First-principles data

Compound & System & Functional & Remark & Result \\
\hline
polar-oriented GaN with SiO$_2$ overlayers & Si atom (bonded to 3 O at 1.62 to 1.64 Å and 1 Si at 2.37 Å; 1.4 Å from the defect's centre; 3.5 Å into the amorphous SiO2 from the interface at the Ga face (0001) of GaN) at an O vacancy (charge 0; 2.5 Å into the amorphous SiO2 from the interface at the Ga face (0001) of GaN) in a stack & HSE06 ΔSCF & atoms' shifts narrowly missed their lab check; one small model of the interface; the frozen core made Si's shifts 12% too large in test molecules & Si 2p core-level shift relative to the same atom in the defect-free structure -0.79 eV \\
SiO$_2$-on-silicon system with (110) substrate orientation & Si atom (bonded to 1 O at 1.62 Å and 3 Si at 2.32 to 2.34 Å; bonded to the added O; 3.2 Å into the Si from the interface) at interstitial O (charge 0; 2.0 Å into the Si from the interface) in a stack & PBEsol ΔSCF on HSE06 geometries & atoms' shifts narrowly missed their lab check; one small model of the interface; the frozen core made Si's shifts 12% too large in test molecules & Si 2p BE shift (zero at the mean line inside defect-free Si) 0.63 eV; initial-state contribution to the Si 2p core-level shift relative to the mean line position inside the defect-free Si 0.30 eV; final-state relaxation part of the Si 2p chemical shift vs. the average line inside defect-free silicon 0.33 eV \\